compound, symmetry, method, remark, mixing enthalpy with respect to Cmme CsMgAuS₂ and Cmme CsMgAuSe₂ [meV atom⁻¹]
CsMgAuSeS, #12, HSE, doubtful: it includes the strain energy of another functional's geometry, 2.092